Calculated properties

Ni₈W [I4/mmm]; MACE-MPA-0 (machine-learned potential); lowest q = 0 optical phonon frequency ν_opt (minus sign if imaginary): 124.2 cm^-1
C₃N₃Ti₄V₂ [P3m1]; PET-OMat-S (machine-learned potential); lowest q = 0 optical phonon frequency ν_opt (minus sign if imaginary): 83.41 cm^-1
O₉Pb₃Ti₂Zr [P4/mmm]; SevenNet-0 (machine-learned potential); lowest q = 0 optical phonon frequency ν_opt (minus sign if imaginary): -225.8 cm^-1
Pb₂SnTe₄Zn [Pm]; PET-OMat-S (machine-learned potential); lowest q = 0 optical phonon frequency ν_opt (minus sign if imaginary): 18.38 cm^-1
LaNi₄Si₄Y [Cmmm]; PET-OMat-S (machine-learned potential); lowest q = 0 optical phonon frequency ν_opt (minus sign if imaginary): 104.3 cm^-1
NbVTi2O8 [C222]; MACE-MPA-0 (machine-learned potential); lowest q = 0 optical phonon frequency ν_opt (minus sign if imaginary): -62.77 cm^-1
Sc2Cu2Al2InSn [Cmmm]; HSE06; lowest q = 0 optical phonon frequency ν_opt (minus sign if imaginary): 53.72 cm^-1
As₂CeCoNi [P4/nmm]; MACE-MPA-0 (machine-learned potential); lowest q = 0 optical phonon frequency ν_opt (minus sign if imaginary): -43.33 cm^-1
Hf₂Sn [I4/mmm]; HSE06; lowest q = 0 optical phonon frequency ν_opt (minus sign if imaginary): 143.9 cm^-1
C₂H₈IN [C2/m], at 3 GPa; rVV10; lowest q = 0 optical phonon frequency ν_opt (minus sign if imaginary): 38.85 cm^-1
SrAgCl6 [R-3m]; SevenNet-0 (machine-learned potential); lowest q = 0 optical phonon frequency ν_opt (minus sign if imaginary): -53.07 cm^-1
Mg2ZrTiPt4Bi4 [I-4]; SevenNet-l3i5 (machine-learned potential); lowest q = 0 optical phonon frequency ν_opt (minus sign if imaginary): 48.20 cm^-1